Computed values

V<sub>2</sub>TaSn (No. 63) (lattice fixed to that of Ti<sub>2</sub>TaSn) was studied in HSE06, where its lowest optical phonon at the zone centre (negative if imaginary) equals 19.06 cm⁻¹.
Hf4GaSnN2 (P-6m2) was studied in MACE-MPA-0 (machine-learned potential), where its lowest optical phonon at the zone centre (negative if imaginary) equals 47.37 cm⁻¹.
Ti<sub>3</sub>AlC (No. 221) ((001)-plane biaxial strain: +2.4%) was studied in HSE03, where its lowest optical phonon at the zone centre (negative if imaginary) equals 203.8 cm⁻¹.
Within PET-OMat-S (machine-learned potential), BaZnGa (No. 194) is found to have a lowest optical phonon at the zone centre (negative if imaginary) of 46.33 cm⁻¹.